formula & symmetry & system & theory & volume [A^3/atom] \\
\hline
BiSbSe$_2$Te & Cm & - & r2SCAN+D3(BJ) & 29.9 \\
delta-Ni$_2$Al$_3$ & - & -3% uniaxial strain along [11-20] & LDA & 12.8 \\